First-principles data

a 4H-SiC sample with 10^20.3 aluminum impurity atoms per cubic centimeter, grown at an anion share of 1 and a temperature of 2100 °C was studied in VASP (PBEsol), where its log10 p (cm^-3) equals 20.11 and its dopant supersaturation equals -0.309 eV.